Computed values

Q: What does r2SCAN+rVV10 give for a Si interstitial (Si_i) in ZnHg2Se3 (space group #9) (remark: with the framework broken)?
A: The E_bind (single Si interstitial) is -1.84 eV.

Q: What does r2SCAN meta-GGA give for interstitial Si in La2NiGa (space group P21/m) (remark: with one Ni atom pushed out of its site, with the framework broken)?
A: The E_bind (single Si interstitial) is 0.45 eV.

Task: estimate the r2SCAN meta-GGA result for a Si interstitial (Si_i) in GaCo5 (space group #12) (remark: with the framework broken).
Answer: E_bind (single Si interstitial) -2.33 eV

Q: What does r2SCAN meta-GGA give for a Si interstitial (Si_i) in Zn15Ir (space group #187) (remark: for that concentration alone, with the framework broken)?
A: The E_bind (single Si interstitial) is -1.34 eV.

Q: What does r2SCAN meta-GGA give for interstitial Si in Fe4AlSi3 (space group P4/mmm) (remark: with the framework broken)?
A: The E_bind (single Si interstitial) is -7.00 eV.

Task: estimate the r2SCAN meta-GGA result for the Si self-interstitial (Si_i) in FeSi-type CoSi (remark: with the framework broken).
Answer: E_bind (single Si interstitial) -6.27 eV

Task: estimate the r2SCAN meta-GGA result for a Si interstitial (Si_i) in ZrLu2O5 (space group #63).
Answer: E_bind (single Si interstitial) -3.25 eV, relaxation volume of one Si interstitial 6.3 Å^3 and change in total cell magnetisation on addition of one silicon atom 0.00 Bohr magnetons

Q: What does r2SCAN meta-GGA give for a Si interstitial (Si_i) in orthorhombic Mo3In2O12 (remark: with the framework broken)?
A: The E_bind (single Si interstitial) is 0.19 eV.

Q: What does r2SCAN meta-GGA give for a Si interstitial (Si_i) in Al2Ta3N (space group #213) (remark: with one N atom pushed out of its site)?
A: The E_bind (single Si interstitial) is -4.79 eV and the relaxation volume of one Si interstitial is 24.1 Å^3.

Q: What does r2SCAN meta-GGA give for interstitial Si in CaAl2O4 (space group P21/c)?
A: The E_bind (single Si interstitial) is -4.97 eV, the relaxation volume of one Si interstitial is 31.5 Å^3 and the change in total cell magnetisation on addition of one silicon atom is 0.00 Bohr magnetons.

Task: estimate the r2SCAN meta-GGA result for a Si interstitial (Si_i) in CuPd3Ca4 (space group #25) (remark: with one Pd atom pushed out of its site, with the framework broken).
Answer: E_bind (single Si interstitial) 0.02 eV

Task: estimate the r2SCAN+rVV10 result for interstitial Si in Hg2ZnTe3 (space group Cc) (remark: with the framework broken).
Answer: E_bind (single Si interstitial) -2.25 eV

Task: estimate the r2SCAN meta-GGA result for a Si interstitial (Si_i) in Pt6Fe7 (space group #166).
Answer: E_bind (single Si interstitial) -0.68 eV, relaxation volume of one Si interstitial 20.8 Å^3 and change in total cell magnetisation on addition of one silicon atom -0.57 Bohr magnetons